First-principles data

compound  symmetry  method  remark  top zone-centre optical mode [1/cm]
CaZn(SCN)₄  P-1  r²SCAN  without LO-TO splitting  2167